First-principles data

Si in Al36Ga10B2N48 at −1% strain | HSE (32% exact exchange) | energy over the unstrained binaries 92 meV per cation
C in strained Al18Ga28In2N48 (ε = −2%) | HSE (32% exact exchange) | energy over the unstrained binaries 75 meV per cation
impurity atom of tin in the Al24Ga21B3N48 lattice | HSE (32% exact exchange) | energy over the unstrained binaries 121 meV per cation
Ge in strained Al18Ga30N48 (ε = +2%) | HSE (32% exact exchange) | energy over the unstrained binaries 14 meV per cation
Sn in strained Al48N48 (ε = +1%) | HSE (32% exact exchange) | energy over the unstrained binaries -2 meV per cation
Sn in strained Al24Ga20B4N48 (ε = −1%) | HSE (32% exact exchange) | energy over the unstrained binaries 179 meV per cation
C in strained Al22Ga26N48 (ε = −0.5%) | HSE (32% exact exchange) | energy over the unstrained binaries 17 meV per cation
Sn in Al36Ga10In2N48 | HSE (32% exact exchange) | energy over the unstrained binaries 31 meV per cation
C in Al36Ga12N48 at +2% strain | HSE (32% exact exchange) | energy over the unstrained binaries 15 meV per cation
Ge in strained Al32Ga16N48 (ε = −1%) | HSE (32% exact exchange) | energy over the unstrained binaries 25 meV per cation
impurity atom of oxygen in the Al29Ga14In5N48 lattice | HSE (32% exact exchange) | energy over the unstrained binaries 57 meV per cation
impurity atom of oxygen in the Al40Ga5In2B1N48 lattice | HSE (32% exact exchange) | energy over the unstrained binaries 71 meV per cation